{"formula": "gas-phase dissociative electron attachment e⁻ + TiCl(NMe2) → Ti(NMe2)⁻ + Cl", "xc": "r²SCAN-D4//ωB97X-D3(BJ)", "remark": "not checked against measurements", "thermochemical threshold at 0 K [eV]": 4.70}
{"formula": "gas-phase ion-pair formation e⁻ + HiPr-amd → CH3CHNC(CH3)NHCH(CH3)2⁺ + CH3⁻ + e⁻", "case": "parent molecule: N,N'-diisopropylacetamidine", "xc": "ωB97M-V//ωB97X-D3(BJ)", "remark": "not checked against measurements", "thermochemical threshold at 0 K [eV]": 8.29}
{"formula": "the gas-phase dissociative ionization e⁻ + BH2(CF3) → BH2 + CF3⁺ + 2 e⁻", "xc": "B2GP-PLYP-D3(BJ)//ωB97X-D3(BJ)", "remark": "not checked against measurements", "thermochemical threshold at 0 K [eV]": 13.38}
{"formula": "gas-phase ion-pair formation e⁻ + GaMe3(NH3) → GaMe3⁻ + NH3⁺ + e⁻", "xc": "ωB97M-V//ωB97X-D3(BJ)", "remark": "not checked against measurements", "thermochemical threshold at 0 K [eV]": 10.97}
{"formula": "gas-phase dissociative ionization e⁻ + Ni(acac) → Ni + acac⁺ (rearranged) + 2 e⁻", "case": "acac: acetylacetonato", "xc": "B2GP-PLYP-D3(BJ)//ωB97X-D3(BJ)", "remark": "not checked against measurements", "thermochemical threshold at 0 K [eV]": 12.49}
{"formula": "gas-phase ion-pair formation e⁻ + AlH(OSiMe3) → Al(OSiMe3)⁺ + H⁻ + e⁻", "xc": "CCSD(T)//ωB97X-D3(BJ)", "remark": "not checked against measurements", "thermochemical threshold at 0 K [eV]": 9.29}
{"formula": "gas-phase ion-pair formation e⁻ + Si(nPr)(OMe) → Si(nPr)⁺ + OCH3⁻ + e⁻", "xc": "r²SCAN-D4//ωB97X-D3(BJ)", "remark": "not checked against measurements", "thermochemical threshold at 0 K [eV]": 9.75}
{"formula": "dissociative electron attachment to gas-phase SiCl₃(OCH₂CF₃) producing SiCl₃⁻ and OCH₂CF₃", "xc": "PBE0-D3(BJ)//ωB97X-D3(BJ)", "remark": "not checked against measurements", "thermochemical threshold at 0 K [eV]": 1.92}
{"formula": "gas-phase dissociative ionization e⁻ + Sb(vinyl) → Sb⁺ + C2H3 + 2 e⁻", "xc": "ωB97M-V//ωB97X-D3(BJ)", "remark": "not checked against measurements; an atom's spin-orbit lowering may be too small", "thermochemical threshold at 0 K [eV]": 11.09}
{"formula": "electron-impact ion-pair formation of In⁺ and H⁻ from gas-phase InH", "xc": "B2GP-PLYP-D3(BJ)//ωB97X-D3(BJ)", "remark": "not checked against measurements", "thermochemical threshold at 0 K [eV]": 7.59}
{"formula": "gas-phase dissociative ionization e⁻ + InMe3(NH3) → InMe3 + NH3⁺ + 2 e⁻", "xc": "B2GP-PLYP-D3(BJ)//ωB97X-D3(BJ)", "remark": "not checked against measurements", "thermochemical threshold at 0 K [eV]": 10.68}
{"formula": "formation of the GeCl₃⁺/F⁻ ion pair in electron collisions with free GeFCl₃ molecules", "xc": "B2GP-PLYP-D3(BJ)//ωB97X-D3(BJ)", "remark": "not checked against measurements", "thermochemical threshold at 0 K [eV]": 10.19}
{"formula": "the gas-phase dissociative ionization e⁻ + SnMe2F → SnMe2⁺ + F + 2 e⁻", "xc": "ωB97M-V//ωB97X-D3(BJ)", "remark": "not checked against measurements", "thermochemical threshold at 0 K [eV]": 11.69}
{"formula": "gas-phase dissociative electron attachment e⁻ + SiCl3(acac) → SiCl3 + acac⁻", "case": "acac: acetylacetonato", "xc": "r²SCAN-D4//ωB97X-D3(BJ)", "remark": "not checked against measurements", "thermochemical threshold at 0 K [eV]": 1.22}
{"formula": "gas-phase dissociative ionization e⁻ + GaMeI2 → GaI2⁺ + CH3 + 2 e⁻", "xc": "ωB97M-V//ωB97X-D3(BJ)", "remark": "not checked against measurements", "thermochemical threshold at 0 K [eV]": 10.40}
{"formula": "gas-phase ion-pair formation e⁻ + AsH2(OMe) → AsH(OMe)⁺ + H⁻ + e⁻", "xc": "ωB97M-V//ωB97X-D3(BJ)", "remark": "not checked against measurements", "thermochemical threshold at 0 K [eV]": 10.09}